Computed values

r²SCAN+rVV10 with HSE06 band edges gives Pm-3m NiAl(110) on Pca21 HfO2(110) (remark: this method failed a lab check: a barrier's change between two metals on one substrate) an electron barrier of 2.26 eV and a hole barrier of 3.78 eV. r²SCAN+rVV10 with HSE06 band edges predicts that Fm-3m Pb(100) on I41/a BaAu2O4(112) (remark: this method failed a lab check: a barrier's change between two metals on one substrate) has an electron barrier of 1.20 eV and a hole barrier of 1.81 eV. r²SCAN+rVV10 with HSE06 band edges predicts that Pca2$_1$ ZrO$_2$ (110) with a P6$_3$/mmc PdTe (10-10) overlayer (remark: this method failed a lab check: a barrier's change between two metals on one substrate) has an electron barrier of 2.50 eV and a hole barrier of 3.00 eV. r²SCAN+rVV10 with HSE06 band edges gives a film of CuAu (101) on Al$_2$SiO$_5$ (101) an electron barrier of 3.18 eV. r²SCAN+rVV10 with HSE06 band edges gives Pnnm PtO$_2$ (100) with a P6$_3$/mmc V$_2$AlC (0001) overlayer (remark: this method failed a lab check: a barrier's change between two metals on one substrate) an electron barrier of 1.03 eV and a hole barrier of 1.08 eV. r²SCAN+rVV10 with HSE06 band edges predicts that monolayer ZrSe$_2$ supported on V (100) (remark: the sheet didn't stay whole; this method failed a lab check: a barrier's change between two contacts, against spectra) has an electron barrier of 0.434 eV and a hole barrier of 0.608 eV. r²SCAN+rVV10 with HSE06 band edges predicts that Pmc2$_1$ ScAlN$_2$ (010) [wurtzite (10-10)] with a P-6m2 MoP (10-10) overlayer (remark: this method failed a lab check: a barrier's change between two metals on one substrate) has an electron barrier of 1.09 eV and a hole barrier of 3.12 eV. r²SCAN+rVV10 with HSE06 band edges gives Pna2$_1$ MgGeN$_2$ (010) with a P4/mmm CoPt (001) overlayer (remark: this method failed a lab check: a barrier's change between two metals on one substrate) an electron barrier of 1.75 eV and a hole barrier of 2.41 eV. r²SCAN+rVV10 with HSE06 band edges predicts that Fm-3m Al(110) on R-3m RbSmO2(10-14), fit 3 (remark: this method failed a lab check: a barrier's change between two metals on one substrate; 4f levels left out) has an electron barrier of 0.972 eV and a hole barrier of 3.91 eV. r²SCAN+rVV10 with HSE06 band edges gives C2/m Al$_2$O$_3$ (100) with a P4$_2$/mnm IrO$_2$ (101) overlayer (remark: this method failed a lab check: a barrier's change between two metals on one substrate) an electron barrier of 3.46 eV and a hole barrier of 3.18 eV. r²SCAN+rVV10 with HSE06 band edges gives I-42m Zr$_3$GeO$_8$ (001) with a Fm-3m Cu (100) overlayer (remark: this method failed a lab check: a barrier's change between two metals on one substrate) an electron barrier of 1.32 eV and a hole barrier of 4.40 eV. r²SCAN+rVV10 with HSE06 band edges gives P4/nmm SnO (001) with a Fm-3m Pt (100) overlayer (remark: this method failed a lab check: a barrier's change between two metals on one substrate) an electron barrier of 0.188 eV and a hole barrier of 0.0539 eV. r²SCAN+rVV10 with HSE06 band edges predicts that Ir(001) on Zr-ended SrZrO3(010) (orthorhombic perovskite structure) has an electron barrier of 2.75 eV. r²SCAN+rVV10 with HSE06 band edges predicts that R-3 Ba$_2$BiSbO$_6$ (10-14) with a Fm-3m Cu (110) overlayer (remark: this method failed a lab check: a barrier's change between two metals on one substrate) has an electron barrier of 1.06 eV and a hole barrier of 1.65 eV. r²SCAN+rVV10 with HSE06 band edges predicts that P6/mmm ScB2(10-11) on R-3c Ga2O3(0001) (remark: this method failed a lab check: a barrier's change between two metals on one substrate) has an electron barrier of 0.397 eV and a hole barrier of 4.24 eV. r²SCAN with HSE06 band edges predicts that a Sm/AlSb (001) stack (remark: this method failed a lab check: a barrier's change between two contacts on one III–V crystal; this method failed a lab check: a barrier's change between two nitrides or other such compounds on Si or Ge; 4f levels left out) has an electron barrier of 0.457 eV and a hole barrier of 1.11 eV. r²SCAN+rVV10 with HSE06 band edges predicts that Pa-3 PtP$_2$ (100) with a Fm-3m Ag (100) overlayer (remark: this method failed a lab check: a barrier's change between two metals on one substrate) has an electron barrier of 1.07 eV and a hole barrier of 0.689 eV. r²SCAN+rVV10 with HSE06 band edges gives P6$_3$/mmc GaSe (0001) with a Fm-3m Al (111) overlayer (remark: this method failed a lab check: a barrier's change between two metals on one substrate) an electron barrier of 0.541 eV and a hole barrier of 1.25 eV. Measurements on Al on GaSe find a Schottky barrier for holes of 1.05 eV (single crystal, p-type, cleaved surface, internal photoemission). r²SCAN+rVV10 with HSE06 band edges predicts that R-3 MgPdF$_6$ (21-3-2) with a Pm-3m NiAl (110) overlayer (remark: this method failed a lab check: a barrier's change between two metals on one substrate) has an electron barrier of 1.03 eV and a hole barrier of 3.21 eV. r²SCAN+rVV10 with HSE06 band edges gives P6$_3$/mmc Li$_3$As (0001) with a Fm-3m Pt (111) overlayer (remark: this method failed a lab check: a barrier's change between two metals on one substrate) an electron barrier of -0.0308 eV and a hole barrier of 1.11 eV. r²SCAN+rVV10 with HSE06 band edges gives a film of Rh (111) on Ca-terminated CaSnO$_3$ (010) an electron barrier of 0.810 eV. r²SCAN with HSE06 band edges predicts that HfB2 on GaP(001) (remark: this method failed a lab check: a barrier's change between two contacts on one III–V crystal; this method failed a lab check: a barrier's change between two nitrides or other such compounds on Si or Ge) has an electron barrier of 0.999 eV and a hole barrier of 1.24 eV. r²SCAN+rVV10 with HSE06 band edges predicts that Fm-3m SrCl$_2$ (111) with a P6$_3$/mmc C (0001) overlayer (remark: this method failed a lab check: a barrier's change between two metals on one substrate) has an electron barrier of 2.95 eV and a hole barrier of 3.70 eV. r²SCAN+rVV10 with HSE06 band edges gives Fd-3m LaRh2(111) on P2/c InTaO4(010) (remark: this method failed a lab check: a barrier's change between two metals on one substrate) an electron barrier of 1.52 eV and a hole barrier of 3.83 eV. r²SCAN with HSE06 band edges predicts that a Tl/SiGe (110) stack has an electron barrier of 0.797 eV and a hole barrier of 0.237 eV. r²SCAN+rVV10 with HSE06 band edges gives P2$_1$/c As$_2$S$_3$ (010) with a P-6m2 ZrTe (11-20) overlayer (remark: this method failed a lab check: a barrier's change between two metals on one substrate) an electron barrier of 1.43 eV and a hole barrier of 1.27 eV. r²SCAN+rVV10 with HSE06 band edges gives a film of Sn (100) on bixbyite-structured In$_2$O$_3$ (110) an electron barrier of -0.173 eV. r²SCAN+rVV10 with HSE06 band edges gives R-3m MgCN$_2$ (11-20) with a P6$_3$22 Ni$_3$N (10-11) overlayer (remark: this method failed a lab check: a barrier's change between two metals on one substrate) an electron barrier of 2.77 eV and a hole barrier of 2.25 eV. r²SCAN+rVV10 with HSE06 band edges gives P2/c GdTaO$_4$ (010) with an Im-3m Nb (110) overlayer (remark: this method failed a lab check: a barrier's change between two metals on one substrate; 4f levels left out) an electron barrier of 1.35 eV and a hole barrier of 4.26 eV. r²SCAN+rVV10 with HSE06 band edges predicts that Cmc2$_1$ SrBi$_2$Ta$_2$O$_9$ (100) with a Pm-3m ThTe (100) overlayer (remark: this method failed a lab check: a barrier's change between two metals on one substrate) has an electron barrier of 0.508 eV and a hole barrier of 3.23 eV. r²SCAN+rVV10 with HSE06 band edges predicts that Pm-3m TmAu(100) on P63mc CdS(10-10), fit 4 (remark: this method failed a lab check: a barrier's change between two metals on one substrate; 4f levels left out) has an electron barrier of -0.159 eV and a hole barrier of 2.35 eV. r²SCAN+rVV10 with HSE06 band edges predicts that P-1 In$_4$Sn$_3$O$_{12}$ (001) with a Fm-3m Pt (111) overlayer (remark: this method failed a lab check: a barrier's change between two metals on one substrate) has an electron barrier of 0.462 eV and a hole barrier of 2.32 eV.